Calculated properties

alpha-strontium metasilicate (space group No. 15), ion: He, by: interstitial, directions: 1 | a learned potential (on structures that it relaxed and DFT didn't) | MLFF-predicted migration energy Em of He_i along the easiest route: 1.15 eV